DFT results

Calculations on La3Ni3Si7 (Amm2, no. 38) with r²SCAN yield a σ_abs/V for a small spherical nanoparticle in water at λ = 400–700 nm of 15 μm²/μm³ and a σ_abs/V for a small spherical nanoparticle in water at λ = 700–1350 nm of 4.7 μm²/μm³.